Computed values

With ωB97M-V/SMD//B3LYP-D4, we obtain for the aqueous cleavage of the Si-N bond of Si(OH)3-NHSiH3 (a cluster model of silicon nitride) by H3PO4 (6 further explicit waters, etchant at 1 mol/L, associative path) (remark: this method missed its lab check) an E_elec(RC) rel. to isolated reactants of -55.9 kJ/mol, a ΔE_elec of TS1 (Si-O formation) vs. separated reactants of -43.0 kJ/mol, a ΔE_elec of the intermediate (adduct) vs. separated reactants of -84.1 kJ/mol, a second-step (Si–N bond scission) transition-state electronic energy relative to the reactants at infinite separation of -60.4 kJ/mol and a product complex (PC) electronic energy relative to infinitely separated reactants of -105.2 kJ/mol.
With RPBE on rescaled rev-vdW-DF2 geometries, we obtain for one H atom filling a single Rh vacancy 0.2 Å beneath the Al/Rh-terminated (110) facet of RhAl (H sits at the side of the vacancy, whose formation is included) (remark: the same calculation in rev-vdW-DF2 missed its lab check on pure metals) a substitution energy of H for Rh, H from gaseous ½ H2, Rh returned to solid Rh of 1.43 eV and a ΔE_seg (this site minus the equivalent site at 4.3 Å depth) of -1.34 eV.
With transition-state theory on RPBE//r2SCAN+rVV10, we obtain for the etch step (*Ge)(*GeH)2Ge(OH) + H2O(g) + H2O(g) → (*Ge)(*GeH)Ge(OH)2 + *GeH2 + H2O(g) (H2O breaking the Ge-Ge chain bond, with a second H2O as the proton's relay) on Ge(110), with one H on each top Ge atom (1.36 nm² cell) (remark: r2SCAN+rVV10 missed its lab check on barriers; a lower path may exist) a log10 of the elementary-step rate constant in s⁻¹ from the adsorbed state at T = 25 °C of -32.4 and a log10 of the elementary-step rate constant in s⁻¹ from the adsorbed state at T = 250 °C of -13.7.
With ωB97M-V/SMD//B3LYP-D4 with no outer waters, we obtain for the aqueous equilibrium [La(C2H4NO2)(H2O)8]²⁺ + C2H4NO2⁻ ⇌ [La(C2H4NO2)2(H2O)5]⁺ + 3 H2O (ligand, in any protonation state: glycinate) (remark: this method missed its lab check; the method's mean absolute error on like measurements is 9.3 log units) a log10 of the complex formation constant at 25 °C of 9.4 and a ΔrG⦵(25 °C) of -53.5 kJ/mol.
With PBE0-D3(BJ)//ωB97X-D3(BJ), we obtain for the gas-phase dissociative ionization e⁻ + S(OEt)2 → S(OEt) + OEt⁺ (rearranged) + 2 e⁻ (remark: not checked against measurements) a thermochemical reaction threshold ΔE(0 K) of 8.94 eV.
Calculations on an O-vacancy defect with SH added, near the a-SiO2/a-InGaZnO4 heterointerface (0.8 Å into the amorphous InGaZnO4 from interface 1) with DFT-r2SCAN (remark: one site in one model; the passivant doesn't stay bonded at the defect; includes a wider rearrangement of the stack; not checked against measurements) yield an energy released on binding a free SH radical (positive if bound), charge +1 throughout of 4.60 eV.
Calculations on one impact of a neutral 25 eV Cl atom on Si(100)-(2×1) surface with all dimers doubly occupied by Cl (one per dimer atom) (incident along the normal, on a line that passes 1.91 Å from Si 1.2 Å below the top and 0.14 Å from Si 2.5 Å below the top, slab at 0 K) with r2SCAN molecular dynamics (remark: one trajectory, not a mean) yield a minimum projectile–Cl separation during the impact of 2.60 angstrom, a minimum projectile–Si separation during the impact of 1.49 angstrom, a highest recoil energy among the slab's silicon atoms of 18.21 eV and a highest recoil energy among the slab's chlorine atoms of 0.10 eV.
Calculations on an O atom (bonded to 3 Ga at 1.85 to 1.91 Å) (the lower in coupling of 2 such) in amorphous Ga2O3 (defect-free, quenched sample 6) with LAK on r2SCAN geometries (remark: such values missed their lab check; a learned potential made the glass) yield a nuclear quadrupole coupling constant C_Q of ¹⁷O of 5.48 MHz.